Simulation summary

A Co-on-Rh substitution (Co_Rh) in Nb₂Ir₉Rh [P4/mmm] (1 out of 4) was studied in PBEsol, where its lattice parameter along the a axis equals 3.857 Å, its length of lattice vector c equals 11.58 Å, its average nearest-neighbor distance at the 12-coordinate dopant site equals 2.706 Å and its volume change per atom equals -0.310 %.
Within r²SCAN, Ba₂CaPt₇B₂ [C2/m] is found to have a lattice parameter along the a axis of 9.688 Å, a b-axis length of 5.594 Å and a length of lattice vector c of 8.543 Å.
A S-on-P substitution (S_P) (site 6 of 6) in Ga₄NP₃ [Cm] (1 out of 12) was studied in r²SCAN, where its lattice parameter along the a axis equals 12.21 Å, its b-axis length equals 3.726 Å, its length of lattice vector c equals 12.73 Å, its average nearest-neighbor distance at the 4-coordinate dopant site equals 2.430 Å and its volume change per atom equals 0.628 %.
B20 PdAl was studied in r²SCAN, where its lattice parameter along the a axis equals 4.865 Å, its density equals 7.695 g/cm3, its average distance from each atom to its closest neighbor equals 2.555 Å and its average distance between Pd and its 7 nearest neighbours equals 2.606 Å. Experimentally, it has a = 4.867 Å (FeSi type (B20), high-temperature phase). Experimentally, PdAl (rhombohedral, R-3) has a density of 7.75 g/cm³ (298 K, X-ray density, X-ray diffraction).